DFT results

## α-Cu(NO3)2(011) surface
r2SCAN+U+rVV10 results
remark: may be polar
E_surf: 0.37 J/m^2

## LiGa2AsS2 (I-4m2, #119)
r2SCAN+rVV10 results
crystallographic density Dx: 3.83 g/cm³
signed distance to the hull of all other phases (positive above): 41 meV/atom
energy of cohesion: 3.72 eV atom⁻¹